Simulation summary

With SOGGA11, we obtain for Pu2O3 in P-3m1 (+1.2% uniaxial strain along [11-20]) (remark: doubtful) a density of states within about 0.2 eV of the Fermi level of 1.826 states/eV per atom and a spin polarisation near the Fermi level of 100 %.

Calculations on Lu2AsTe in P63/mmc, #194 (using the Sc2AsTe cell parameters) with MS0 yield a density of states within about 0.2 eV of the Fermi level of 0.379 states/eV per atom.

With HISS+SOC, we obtain for YAg5 in C2/m, #12 (using the ScAg5 cell parameters) a theoretical band gap of 0.00 eV.

Calculations on BiSbO2Se in Cmmm with r2SCAN meta-GGA yield a formation energy of -1.01 eV/atom.

With SevenNet-l3i5 (machine-learned potential), we obtain for Ti5S4Se6 in Cm, #8 (Cm atomic arrangement with 47% mixed pairs) (remark: doubtful: it includes the strain energy of another functional's geometry) a formation energy of -1.19 eV/atom.

With revTPSS, we obtain for SrVSbO6 in P-1, #2 (P-1 atomic arrangement with 67% mixed pairs) (remark: doubtful) a mean electron effective mass of 3.21 m_e.

Calculations on FeIrNi6 in P4/mmm, #123 with PET-OMat-S (machine-learned potential) yield a formation energy of -0.01 eV/atom.

With PET-OMAD-S (machine-learned potential), we obtain for orthorhombic NiGe in Pnma (+1% biaxial strain in the (001) plane) an energy relative to the unstrained cell of 1.732 meV/atom and a mean in-plane stress, positive in tension of 2.077 GPa.

Calculations on K2CdGe in Cmcm, #63 (using the K2CdSn cell parameters) with MVS yield a theoretical band gap of 0.51 eV.

With HSE06 hybrid DFT, we obtain for Ba2FeTaO6 in Fm-3m (spins 120° spiral) a net magnetic moment of 0.02 μB/atom.

With SevenNet-0 (machine-learned potential), we obtain for HfZr2PtAu2Al3 in Amm2, #38 a bulk modulus of 131 GPa.

Calculations on Cs2RbIrO6 in Fm-3m, #225 with MACE-MPA-0 (machine-learned potential) (remark: without LO-TO splitting) yield a highest zone-center phonon frequency of 749 cm-1.

With HSE06+D3(BJ), we obtain for BiSe2 in C2/m, #12 (+0.75% (001) biaxial strain) a theoretical smallest direct gap of 1.301 eV.

With r2SCAN meta-GGA, we obtain for TaIr2Co in Amm2, #38 (using the MoIr2Co cell parameters) an elastic Debye temperature of 431.9 K.

With GGA-PBEsol, we obtain for Nb4VC4 in I4/m a volume of 11.6 Å³/atom.

With WC, we obtain for BaCu2O2 in I41/amd, #141 a hole mass (harmonic mean over directions) of 0.902 m_e.